Within HISS, the CdHg2Te3(1 0 0) surface (space group No. 119) (6.9 Å film) is found to have an electron affinity of 3.8 eV.
The neutral Ti self-interstitial in HfTiAsP (space group No. 186) (32-atom cell) was studied in HLE17, where its mean density of states in a window of roughly ±0.4 eV centred on EF equals 0.475 states/eV per atom.
Within GGA-PBEsol, the BeZnS2(0 1 0) surface (space group No. 26) (6.3 Å film) is found to have a γ_surf of 0.6 J m-2.
Within vdW-DF2, TiMoTe4 (space group P-3m1) is found to have a mean density of states in a window of roughly ±0.4 eV centred on EF of 0.376 states/eV per atom.
BaAu3Si (space group No. 11) was studied in MS-PBEl, where its mean density of states in a window of roughly ±0.4 eV centred on EF equals 0.367 states/eV per atom.
Within HSE, a Bi substitutional on Te (site 3 of 6) in CdHg3Zn2Te6 (space group No. 6) (1 in 12) is found to have a calculated widest gap in the density of states around EF of 0.207 eV and a calculated highest occupied to lowest unoccupied eigenvalue gap of 0.000 eV.
Within SevenNet-l3i5 (machine-learned potential), an As substitutional on Ge in GeSi7 (space group No. 166) (under +0.8% of biaxial strain in the (0001) plane ({111} on the underlying cubic axes), 1 in 4) is found to have a substitution energy of -0.2 eV.
A neutral vacant Nb site in Ca4HfNb3N8 (space group No. 166) (32-atom cell, from the pure elements) was studied in optB88-vdW (remark: doubtful: it includes the strain energy of another functional's geometry), where its formation energy equals 6.2 eV.
Within r²SCAN, Ta3W5 (space group Im-3m) is found to have a ρ of 18.37 g cm⁻³, an average nearest-neighbor distance of 2.779 Å, an a of 6.418 Å, a mean separation ⟨d⟩ between tungsten and its 8 closest neighbors of 2.779 Å and a mean separation ⟨d⟩ between tantalum and its 8 closest neighbors of 2.779 Å.
Within r²SCAN, the CoSn4(0 1 0) surface (space group No. 68) (17.2 Å film) (remark: doubtful: this method may have relaxed the cell to another structure than the given one) is found to have a mean density of states in a window of roughly ±0.2 eV centred on EF of 0.519 states/eV per atom.
Within EAM (force field), the Ta2W9Mo(10-10) surface (space group No. 164) (3.9 Å film) is found to have a γ_surf of 2.9 J m-2.
Within GGA-PBEsol, Cd substituting for Zn (site 1 of 5) in IrZn15 (space group P-6m2) (1 in 45) is found to have a substitution energy of 0.5 eV.